Task: estimate the CCSD(T)//PBE0-D3(BJ) result for the gas-phase reaction [Zn(iPr)2]2 → 2 Zn(iPr)2 (remark: not checked against measurements; the dimer is a loose pair).
Answer: ΔH_298K of dissociation 42.2 kJ mol⁻¹

Q: What does CCSD(T)//PBE0-D3(BJ) give for the gas-phase reaction [BMe2(SH)]2 → 2 BMe2(SH) (remark: not checked against measurements)?
A: The ΔH_298K of dissociation is 20.5 kJ mol⁻¹.

Task: estimate the r2SCAN-D4//PBE0-D3(BJ) result for the gas-phase reaction [Zn(OSiMe3)2]2 → 2 Zn(OSiMe3)2 (remark: not checked against measurements).
Answer: ΔH_298K of dissociation 161.9 kJ mol⁻¹

Task: estimate the r2SCAN-D4//PBE0-D3(BJ) result for the gas-phase reaction Nb2Br10 → 2 NbBr5 (remark: not checked against measurements).
Answer: dissociation enthalpy (T = 298 K) 38.1 kJ mol⁻¹

Task: estimate the CCSD(T)//PBE0-D3(BJ) result for the gas-phase reaction [AlMe2(OH)]2 → 2 AlMe2(OH) (remark: not checked against measurements).
Answer: ΔH_298K of dissociation 232.7 kJ mol⁻¹

Task: estimate the PBE0-D3(BJ) result for the gas-phase reaction [BH2Et]2 → 2 BH2Et (remark: not checked against measurements).
Answer: ΔH_298K of dissociation 153.0 kJ mol⁻¹ and molar reaction entropy Δ_rS_m at 298 K and 1 bar 199 J/(mol K)

Q: What does ωB97M-V//PBE0-D3(BJ) give for the gas-phase reaction [Ga(NEtMe)]2 → 2 Ga(NEtMe) (remark: not checked against measurements)?
A: The ΔH_298K of dissociation is 87.5 kJ mol⁻¹, the Gibbs energy change on reaction at 298 K and 1 bar is 30 kJ mol⁻¹, the Gibbs energy change on reaction at 500 K and 1 bar is -11 kJ mol⁻¹ and the Gibbs energy change on reaction at 700 K and 1 bar is -51 kJ mol⁻¹.

Q: What does CCSD(T)//PBE0-D3(BJ) give for the gas-phase reaction [AlI3]2 → 2 AlI3?
A: The ΔH_298K of dissociation is 102.4 kJ mol⁻¹.

Task: estimate the r2SCAN-D4//PBE0-D3(BJ) result for the gas-phase reaction [Mg(NH2)2]2 → 2 Mg(NH2)2 (remark: not checked against measurements).
Answer: ΔH_298K of dissociation 260.8 kJ mol⁻¹

Q: What does r2SCAN-D4//PBE0-D3(BJ) give for the gas-phase reaction [Ga(OEt)3]2 → 2 Ga(OEt)3 (remark: not checked against measurements)?
A: The ΔH_298K of dissociation is 207.3 kJ mol⁻¹.

Q: What does ωB97M(2)//PBE0-D3(BJ) give for the gas-phase reaction [GaMe2(OAc)]2 → 2 GaMe2(OAc) (remark: not checked against measurements)?
A: The ΔH_298K of dissociation is 75.1 kJ mol⁻¹.

Task: estimate the ωB97M(2)//PBE0-D3(BJ) result for the gas-phase reaction [Sr(Me-amd)2]2 → 2 Sr(Me-amd)2 (Me-amd: N,N'-dimethylacetamidinato) (remark: not checked against measurements).
Answer: ΔH_298K of dissociation 194.3 kJ mol⁻¹